Calculated properties

Task: estimate the DD-PBE0 on HSE06 geometries result for a defect pair of scandium at the hafnium position and tungsten at the hafnium position in m-hafnium oxide (charge 0, spin 1/2, about C1 symmetry, nucleus: O with 1 W at 1.98 Å, 1 Hf at 2.06 Å and 1 Sc at 2.09 Å, 1.98 Å from the atom with the most spin).
Answer: isotropic ¹⁷O hyperfine coupling a 0.73 MHz, axial ¹⁷O hyperfine coupling b (A∥ = a + 2b) -4.69 MHz, quadrupole coupling eQVzz/h of ¹⁷O -2.73 MHz and net spin on the atom (in its Voronoi cell) 0.031 electrons

Task: estimate the HSE result for a defect pair of magnesium at the silicon position and silicon on the nitrogen site in β-silicon nitride (P63/m) (charge 0, spin 1/2, on the N site with 3 Si at a mean 1.73 Å, about Cs symmetry, nucleus: N with 3 Si at 1.72 to 1.77 Å, 4.57 Å from the atom with the most spin).
Answer: net p spin on the atom (in its PAW sphere) 0.053 electrons

Task: estimate the GGA-PBEsol result for a single Sb adatom on the Mo(100) surface (remark: the same calculation in r2SCAN+rVV10 missed its lab check on barriers; probably depends on the cell's size).
Answer: barrier for exchange with a surface atom 1.714 eV

Q: What does PBEsol ΔSCF on r2SCAN+rVV10 geometries give for a surface Ti atom (bonded to 5 O, and to O of the adsorbate; 0.7 Å below the adsorbate-free surface's top heavy atom) beside intact adsorbed SiMe3(OMe) on bare (101) surface of anatase TiO2 (coverage 0.86 per nm²) (remark: its lab check passed, but had no case like this; less sure, as electrons probably drifted into a level that the hole pulls down; less sure for a transition metal in a compound)?
A: The core-level Ti 2p3/2 binding-energy shift (relative to the substrate's own line) is 0.02 eV.

Q: What does r2SCAN+rVV10 give for the reaction PH2C(CH3)3(g) → PHC(CH3)3* + H* (dissociative adsorption) at the two atoms of one dimer (bare As and bare As) on clean AlAs(001)-c(4×4)β (the dimer is the middle one of its block, 1.28 nm² cell)?
A: The P-As distance at the transition state (a bond that the reaction forms) is 2.53 Å, the H-As distance at the transition state (a bond that the reaction forms) is 1.65 Å, the P-H distance at the transition state (a bond that the reaction breaks) is 1.93 Å and the lower bound on the transition state's imaginary frequency is 520 cm-1.

Task: estimate the LAK on r2SCAN geometries result for Be-substituted SiGe (F-43m, 1.56% Be occupancy on the Si site, 3.7×10²⁰ cm⁻³) (ordered alloy, periodic array of neutral dopants, at the undoped r2SCAN lattice, no spin-orbit coupling) (remark: not checked against measurements; the mass is rough, as the band is strongly mixed).
Answer: band velocity relative to the undoped band's (corrected for the array's band folding, at the Fermi surface) 0.95

Task: estimate the LDA on r2SCAN+rVV10 geometries result for a free-standing θ-Al2O3(-201) slab (C2/m) with 6 cation layers (indexed on a 11.8 × 2.9 × 5.6 Å cell, 2×1 cell, with 2 HF taken up on each face per 41 Å² cell) (remark: not checked against measurements; sensitive to the arrangement of H).
Answer: magnitude of the difference between its faces' vacuum levels 0.00 eV

Q: What does r2SCAN ΔSCF on HSE06 geometries give for a Si atom (bonded to 1 O at 1.74 Å and 2 Si at 2.42 to 2.43 Å; 0.0 Å from the defect's centre; 0.1 Å into the Si from the interface) at a Si dangling bond (backed by two Si and one O) (charge -1; 0.1 Å into the Si from the interface) in a stack of HfO2 on Si(001) (remark: atoms' shifts narrowly missed their lab check; one small model of the interface; the frozen core made Si's shifts 12% too large in test molecules)?
A: The core-level Si 2p binding-energy shift (relative to the same atom without the defect) is -1.47 eV.

Q: What does harmonic transition-state theory on optB88-vdW//rev-vdW-DF2 give for the reaction Ru(PhEt)(chd)* → Ru(cyclo[CH2CHCHCHCHCH])(PhEt)* + H* on Ru(10-15) precovered with 11.8 H per nm² (1.69 nm² cell, PhEt: ethylbenzene, chd: 1,3-cyclohexadiene) (remark: the same calculation in rev-vdW-DF2 missed its lab check on clean surfaces' barriers; the barrier may be too low, as DFT didn't follow the whole path; any barrier to entering the layer is left out; may be too fast, as any rise to the separated fragments isn't counted)?
A: The log10 of the reaction probability per collision from the gas (300 °C, if the layer doesn't block it) is 0.0.

Q: What does PBEsol ΔSCF on r2SCAN+rVV10 geometries give for a surface Ga atom (bonded to 3 As, and to 2 O of the adsorbate; 2.1 Å below the adsorbate-free surface's top heavy atom) beside reacted O3 (split into O2 (on As and Ga) and O (on As and Ga)) on clean In0.5Ga0.5As(110) surface (coverage 0.69 per nm²) (remark: its lab check passed, but had no case like this; the alloy is an ordered stand-in; other products may be lower)?
A: The core-level Ga 2p3/2 binding-energy shift (relative to the substrate's own line) is 0.08 eV.

Q: What does rev-vdW-DF2 give for the band of the antisymmetric Mo-Cl stretch of Cl bonded to Mo (one mode per cell) at the reacting site after the step O-MoCl4* + AlEt3 → O-MoEtCl3* + AlEt2Cl (earlier: MoCl5 binds at O-H and loses Cl as HCl) on α-cristobalite SiO2(101) surface with 4.9 single silanol groups per nm² (1.6 nm² cell) (remark: such values missed their lab check in r2SCAN+rVV10; the product may have lower forms; less sure, as it couples to atoms that were held)?
A: The harmonic wavenumber is 369 cm-1.

Q: What does harmonic transition-state theory on RPBE//rev-vdW-DF2 give for the reaction AlH2(hfac)* → AlH2* + hfac* on Al/Cu-terminated θ-CuAl2(101) (hfac: hexafluoroacetylacetonate) (remark: the saddle has no imaginary mode on a rigid slab; the surface itself rearranges; the barrier may be too low, as DFT didn't follow the whole path; DFT didn't follow the whole path)?
A: The log10 of the forward rate constant in s⁻¹ (200 °C) is 1.6, the log10 of the forward rate constant in s⁻¹ (300 °C) is 3.6, the log10 of the forward rate constant in s⁻¹ (400 °C) is 5.0 and the log10 of the reaction probability per collision from the gas (300 °C) is -13.3.